Calculated properties

the reaction Ti(CH3CH(CH3)O)4(g) + 9/2 [AlH(CH3)2]2(g) → Al3Ti(s) + 6 AlH2(CH3)(g) + 4 CH3C(CH3)O(g) + 4 CH3CHCH2(g) + 13/2 H2(g) by r²SCAN+rVV10//rev-vdW-DF2 (remark: this method missed its lab check, putting depositions too far uphill) -> ΔE_elec of reaction 19.48 eV, Gibbs free energy of reaction at 200 °C and 1 bar partial pressure of each gas 7.45 eV, Gibbs free energy of reaction at 300 °C and 1 bar partial pressure of each gas 5.37 eV, Gibbs free energy of reaction at 400 °C and 1 bar partial pressure of each gas 3.30 eV
B1 MgO, Rh on the Mg site, spin magnetic moments of 0 and 1 μB in charge states +1 and 0, respectively by r2SCAN (remark: such energies were too low in their lab check) -> vertical photoluminescence energy for electron capture at charge +1 1.09 eV, optical ionization energy (vertical) for electron detrapping from charge 0 4.11 eV, classical (Franck-Condon) emission energy for radiative hole capture at charge 0 1.58 eV, Franck-Condon photoionization energy for hole release from charge +1 4.61 eV
gaseous CoCl2(OH), name: dichloro(hydroxo)cobalt by binary-encounter-Bethe (BEB) theory on G0W0 levels//ωB97X-D3(BJ) (remark: not checked against measurements) -> σ_ion (total, electron impact, 12 eV) 0.0471 Å², σ_ion (total, electron impact, 15 eV) 1.34 Å², σ_ion (total, electron impact, 20 eV) 3.80 Å², σ_ion (total, electron impact, 30 eV) 7.28 Å², σ_ion (total, electron impact, 50 eV) 10.5 Å², σ_ion (total, electron impact, 70 eV) 11.4 Å²
SiO2/GaN structure with polar interfaces, N atom (bonded to 1 Si at 1.76 Å and 3 Ga at 1.98 to 2.04 Å; bonded to the added Si; 1.4 Å into the GaN from the interface at the Ga face (0001) of GaN) at a Ga dangling bond (backed by three N) with Si in place of the Ga (charge +1; spin moment 1 μB; 0.9 Å into the GaN from the interface at the Ga face (0001) of GaN) in a stack by HSE06 ΔSCF (remark: atoms' shifts narrowly missed their lab check; one small model of the interface; the mean of any spin-split line) -> ΔBE(N 1s) vs. the interior average of defect-free GaN 0.65 eV
sapphire (Al2O3), Ge-C pair (Ge_Al–C_Al), charge +1, spin 1/2, about C3 symmetry, nucleus: Al with 6 O at 1.88 to 1.96 Å, 2.75 Å from the atom with the most spin by PBEsol on HSE06 geometries (remark: the isotropic part lacks core polarization) -> ²⁷Al Fermi contact coupling A_iso -2.49 MHz, ²⁷Al dipolar hyperfine coupling b (A_∥ = a_iso + 2b) 1.75 MHz
amorphous gallium-zinc oxide (5:1 Ga:Zn), O atom (bonded to 1 Ga and 2 Zn at 1.81 to 1.95 Å), pristine, quenched model 4 by r2SCAN (remark: such values missed their lab check; a learned potential made the glass) -> nuclear quadrupole coupling constant C_Q of ¹⁷O 5.18 MHz, EFG asymmetry parameter η 0.51
an extra Hf atom in hydrogenated amorphous silicon nitride (SiN:H) with 20% H, charge +4, Fermi level at mid-gap, mean over cells' lowest sites by DD-PBE0 on r²SCAN geometries (remark: not checked against measurements; the glass is a bond-switching model) -> solution energy relative to a free hafnium atom -2.61 eV
InGaZnO4 quenched into the amorphous state at 3 K ps⁻¹, O atom (bonded to 1 In, 1 Ga and 1 Zn; 2.54 Å from the defect) at an O vacancy with one H 2.2 Å away (charge -1; as H on metal; the missing O was bonded to 1 In, 1 Ga and 2 Zn; the metals nearest to the vacant site are Ga at 1.7 Å, Zn at 1.8 Å, Zn at 2.3 Å, In at 2.4 Å and Zn at 2.9 Å) by r2SCAN (remark: not checked against measurements; a learned potential made the glass; metals trap two of the electrons, and in HSE06 such forms are almost never as stable as charge +1; without the cell's charged background, about 0.2 eV higher per unit of positive charge; with the core hole its sign may differ) -> initial-state oxygen 1s core-electron binding energy minus its mean value in the film without defects -0.44 eV, O 1s binding energy shift in the initial-state approximation, relative to the same atom without the defect -0.18 eV
amorphous gallium-zinc oxide (1:1 Ga:Zn), O atom (bonded to 1 Ga and 2 Zn; to 2 Ga and 1 Zn without the defect; 3.76 Å from the defect) at interstitial H (charge -1; as a hydroxyl; nearest metals Ga at 2.4 Å, Ga at 2.6 Å, Zn at 2.7 Å, Ga at 2.8 Å and Ga at 2.8 Å) by r2SCAN (remark: such values missed their lab check; a learned potential made the glass; metals trap two of the electrons) -> nuclear quadrupole coupling constant C_Q of ¹⁷O 4.83 MHz, EFG asymmetry parameter η 0.43
amorphous indium-zinc oxide (5:1 In:Zn), O atom (neighbours Zn at 1.97 Å (which has 4 O), In at 2.10 Å (5 O), Zn at 2.10 Å (4 O), In at 2.33 Å (6 O); 1.61 Å from the defect) at an O vacancy (charge +2; the missing O was bonded to 1 In and 2 Zn; nearest metals Zn at 2.0 Å, Zn at 2.1 Å, In at 2.3 Å, Zn at 3.2 Å and In at 3.6 Å), spectral broadening 1 eV, measured ZnO peak used as the energy calibration standard by r²SCAN with a full core hole (remark: such values missed their lab check; a learned potential made the glass) -> oxygen K-edge XAS onset (0.25 Mb cross-section threshold) 531.38 eV, center of gravity of the O K-edge absorption from 528 to 548 eV 538.36 eV, O K-edge XAS peak position (1st of 2 peaks) 533.2 eV, O K-edge XAS peak position (peak 2 of 2) 541.0 eV
Ru (P63/mmc), C-Cl pair (interstitial C and Cl off-centre on a vacant Ru site), 96-site supercell, 3.51 Å apart, sharing no host neighbours, C beside 6 Ru, Cl beside 3 Ru by RPBE on rescaled r²SCAN geometries (remark: not checked against measurements; may include binding to the vacancy beside Cl; the interaction reaches far, so further shells and periodic images may matter) -> binding energy (positive for attraction) 0.228 eV
uncovered (111) face of copper, surface Cu atom (bonded to 9 Cu, and to Cl and Mo of the adsorbate; 0.2 Å above the adsorbate-free surface's top heavy atom; one of 2 alike) beside the adsorbed product of the step MoO2Cl2 → MoOCl2* + O*, adsorbed at an areal density of 1.14/nm² by RPBE ΔSCF on r²SCAN+rVV10 geometries (remark: its lab check passed, but had no case like this; not fully relaxed in its magnetic state; the product may have lower forms) -> Cu 2p3/2 BE (vs. E_F, one-point calibration to experiment) 932.59 eV, copper 2p3/2 core-electron binding energy shift (ΔCEBE) from the same level in the substrate -0.22 eV
ordered Hf0.5Zr0.5O2 (Pc, no. 7), vacancy-Si pair (Vac_O–Si_Hf), polar orthorhombic phase, Hf and Zr in alternate (001) planes, charge -1, spin 1/2, on the O site with 2 Hf and 1 Zr at a mean 2.11 Å, about C1 symmetry, nucleus: O with 2 Zr at 2.05 to 2.13 Å and 1 Hf at 2.09 Å, 3.04 Å from the atom with the most spin by HSE06 -> principal component of A(¹⁷O) with the smallest absolute value -8.20 MHz, oxygen-17 hyperfine interaction tensor eigenvalue with the middle absolute value -8.30 MHz, largest-magnitude principal value of the ¹⁷O hyperfine tensor -11.8 MHz, A_iso^core(¹⁷O) 0.60 MHz
W (Pm-3n, no. 223), vacancy-mediated Hf diffusion, on the W sublattice, in a pair with one W vacancy by r2SCAN (remark: this method missed its lab check on differences between solutes) -> E_a for diffusion, equilibrium c_v 6.94 eV, Q at fixed vacancy concentration 3.18 eV
single N atom adsorbed on clean orthorhombic NiSi(010) (Pnma axes, b shortest) by transition-state theory on r²SCAN+rVV10 (remark: this method missed its lab check on barriers; probably depends on the cell's size; the thin slab distorts; the surface is metastable, as it has a lower form) -> Γ_hop per path in the easiest direction at 25 °C 5.1e-18 s⁻¹, Γ_hop per path in the easiest direction at 100 °C 6.4e-12 s⁻¹, Γ_hop per path in the easiest direction at 250 °C 5.8e-05 s⁻¹, Γ_hop per path in the easiest direction at 400 °C 0.43 s⁻¹
Si(100)-(2×1), with one Cl on each dimer atom, etch step (*Si)2(*SiCl)SiCl + ClF(g) → (*Si)2SiClF + *SiCl2 (ClF breaking the Si-Si dimer bond), 1.18 nm² cell by r²SCAN+rVV10 (remark: the molecule's second half may instead land elsewhere or escape) -> vibrational zero-point correction to the product energy with respect to the infinitely separated reactants 0.07 eV
intermetallic ScAl (Pm-3m, no. 221), vacancy-mediated Ru diffusion, on the Al sublattice, in a pair with one Al vacancy by RPBE on r²SCAN geometries (remark: the same calculation in r2SCAN missed its lab check; the whole cell distorts, so it may depend on the cell's size; an upper bound) -> Q at fixed vacancy concentration 2.42 eV
TiB2 (P6/mmm), In on Ti's site by r2SCAN -> q_Bader(In) 1.25 e, In magnetic moment 0 Bohr magnetons, relaxation volume ΔV_rel 6.6 Å³, closest In-B contact 2.44 Å, closest In-Ti contact 3.02 Å
a shorted capacitor of polar (Pca21) Hf0.5Zr0.5O2 (111) between Ir(111) electrodes, 6 cation planes thick, ordered alloy, fcc Ir strained to fit the film, abrupt single-domain model, polarization counted from cubic fluorite, with 1/2 N added for each outermost cation at its top interface, polarized away from the top interface by r²SCAN+rVV10 (remark: not checked against measurements) -> out-of-plane polarization change ΔP_z from cubic fluorite to the film-center structure at zero field 25.8 μC/cm², electric displacement D at the film center 24.2 μC/cm², out-of-plane lattice strain in the center of the film relative to bulk under the same in-plane strain 0.1 %, mean out-of-plane polar shift between the cation and anion sublattices in the bulk 0.17 Å
a-In–Ga–Zn–O with cation ratio In:Ga:Zn = 1:4:1, O atom (bonded to 2 Ga and 1 Zn; 3.04 Å from the defect) at an O vacancy (charge 0; the missing O was bonded to 1 In, 2 Ga and 1 Zn; nearest metals Ga at 1.5 Å, Zn at 1.8 Å, In at 2.3 Å, Ga at 2.8 Å and Zn at 3.1 Å) by LAK on r²SCAN geometries (remark: such values missed their lab check; a learned potential made the glass) -> nuclear quadrupole coupling constant C_Q of ¹⁷O 5.19 MHz
hydroxylated (001) surface of monoclinic HfO2 with 7.6 bridging OH groups per nm², those unreacted O-H bonds that were held in place (2 per cell) around the step O-H* + O-HfCl3* → (O)2HfCl2* + HCl (earlier: HfCl4 binds at O-H and loses Cl as HCl; one surface proton had also moved), 1.1 nm² per periodic cell by finite-field PBEsol (remark: not checked against measurements; each bond is taken as a local mode) -> total IR intensity of their stretching modes before the reaction step (electric field normal to the surface) 40 km/mol
thermal ALD of TiSi2 on Si-terminated C49-TiSi2(021) (axes a < c < b) from TiCpCl3, then SiH3CH3, doses: 10 Pa for 2 s then 100 Pa for 10 s, with 5 s purges by a mean-field microkinetic model on optB88-vdW//rev-vdW-DF2 (worse than guessing on published processes) (remark: this model missed its lab check; the model has no sink for the precursor's carbon, so any that stays limits growth; no growth of TiSi2, with solid SiC favoured; that may be false, as this functional puts deposition too far uphill) -> net areal density of Si atoms added per cycle at 400 °C 0.00 atoms/nm², net areal density of Ti atoms added per cycle at 400 °C 0.00 atoms/nm²
6-layer MoS2 film with AbA CaC AbA CaC AbA BcB layer stacking, stacking order: bottom → top, anions: uppercase by rev-vdW-DF2 (remark: not checked against measurements) -> VB edge position relative to E_vac on the upper side -5.597 eV, conduction band edge with respect to the vacuum level above the slab -4.678 eV
reaction Ru(EtCp)2* → Ru(cyclo[C(CHCH3)CHCHCHCH])(EtCp)* + H* on Al-terminated RuAl(100) precovered with 1.9 CH3CH(CH2)CH3 per nm², slab cell with a surface area of 1.61 nm² by harmonic transition-state theory on optB88-vdW//rev-vdW-DF2 (remark: the same calculation in rev-vdW-DF2 missed its lab check on clean surfaces' barriers; may be too fast, as any rise to the separated fragments isn't counted) -> log10(k_f/s⁻¹) at 200 °C -0.3, log10(k_f/s⁻¹) at 300 °C 1.9, log10(k_f/s⁻¹) at 400 °C 3.5
MFM capacitor at V = 0 (film: Pca21 Hf0.5Zr0.5O2 (001), both electrodes: TiN (111) with Ti termination), 8 cation planes thick, ordered alloy, rock-salt TiN strained to fit the film, abrupt single-domain model, polarization counted from cubic fluorite, with Pt in place of the metal of the electrode's first plane at its top interface, at the bottom electrode by r²SCAN+rVV10 (remark: this method missed its lab check; an electrode reconstructed; includes any change in the interface's bonding) -> n-type Schottky barrier for P away from the electrode relative to P toward it 0.57 eV, effective screening length 0.052 Å
the reaction Pt(CH3)3(Cp)* → Pt(cyclo[CCHCHCHCH])(CH3)3* + H* on Si-terminated PtSi(011) (axes b < a < c) precovered with 5.7 I per nm², 1.58 nm² cell by harmonic transition-state theory on RPBE//rev-vdW-DF2 (remark: the layer rearranges into a higher form than its reference, and a lower one may exist; may be too fast, as any rise to the separated fragments isn't counted) -> base-10 logarithm of the reaction probability per incident gas molecule at 300 °C, if not blocked by the layer -37.9
ZrB2 (zirconium boride) (P6/mmm, no. 191), vacancy-mediated Os diffusion, on the Zr sublattice, in a pair with one Zr vacancy by optB86b-vdW on r²SCAN geometries (remark: the same calculation in r2SCAN missed its lab check; may not be converged with the cell's size) -> Q at fixed vacancy concentration 4.40 eV
4H-SiC (P63mc), Si on C's site next to a vacancy of C, on the quasi-cubic site of C and the quasi-cubic site of C, net spin 0 μB at charge +2 and 1 μB at charge +1 by r2SCAN (remark: this method missed its lab check) -> double donor level (2+/+) above E_v 0.79 eV, double donor level (2+/+) below E_c 1.82 eV
an extra W atom in hydrogenated amorphous carbon (a-C:H) with 36% H, charge +1, Fermi level at mid-gap, mean over cells' lowest sites by HSE06 on r²SCAN geometries (remark: not checked against measurements; the glass is a bond-switching model; the glass settled further in some cells) -> solution energy relative to a free tungsten atom -3.36 eV
(10-10)-oriented GaN with one Ga–NH2 bond per surface Ga and one N–H bond per surface N, etch step *Ga + *NH2 + HF(g) → *Ga-F + NH3(g) (HF turning NH2 into NH3; once the site has reacted with 1 HF), A_cell = 0.99 nm² by RPBE//r²SCAN+rVV10 (remark: not checked against measurements; a barrierless path may exist; a higher saddle may lie on the way; a lower path may exist; the saddle covers only a later part of the step; the saddle covers only part of the step; the saddle may be that of another motion) -> reverse barrier height measured from the adsorbed product state 0.81 eV
H-containing P_C complex near the SiO2/4H-SiC(11-20) interface, d = 2.1 Å into 4H-SiC from interface 1 by HSE06 (remark: one site in one model; shallow levels aren't counted; includes a wider rearrangement of the stack) -> stable charge state at the VBM of 4H-SiC 2 e, most stable charge state when E_F lies at the CBM of 4H-SiC 0.00 e
YAG (Y3Al5O12) (Ia-3d), Re on Y's site, with the pure elements as reservoirs by HSE06 (remark: a hybrid suits this metal reservoir poorly; not checked against measurements) -> charge-state -1 formation energy (E_F at the VB maximum) 14.61 eV, charge-state -2 formation energy (E_F at the VB maximum) 20.39 eV